Computed values

[r2SCAN meta-GGA] LaPdGa (Pnma), (001) surface, ending in La over Pd: Δz of surface La (positive away from the slab center) = -0.11 Å
[r2SCAN+rVV10 with HSE06 band edges] cubic ordered Mg0.25Cd0.75S (P-43m, no. 215), cadmium self-interstitial (remark: further charges may be stable): zero-phonon line for hole capture in charge state 0 = 2.27 eV, dFC (hole capture, initial charge state 0) = 0.51 eV, free-to-bound emission peak (radiative hole capture, initial q = 0) = 1.76 eV, emission bandwidth at 300 K for hole capture by a center of charge 0 = 0.40 eV
[DD-RSH-CAM] tetragonal Mg2Zn3SeS4 (I-4m2, no. 119), aluminum atom occupying a zinc lattice site, site 2a at 0 0 0: (0/1+) donor level above the valence band = 4.20 eV, (0/1+) donor level below the conduction band = 0.05 eV
[PBE0] monoclinic ZrO2, carbon atom occupying an oxygen lattice site (remark: the host may rearrange around C_O(+4)): (3+/4+) transition level above the valence band = 2.96 eV